diamond cubic Si (Fd-3m), Zn on Si's site next to interstitial Cu, charge 0, spin 1/2, about Cs symmetry, nucleus: Cu with 1 Zn at 2.32 Å and 7 Si at 2.52 to 2.89 Å, part of the defect, 2.53 Å from the atom with the most spin / PBEsol on HSE06 geometries / local spin population from Voronoi analysis 0.047 electrons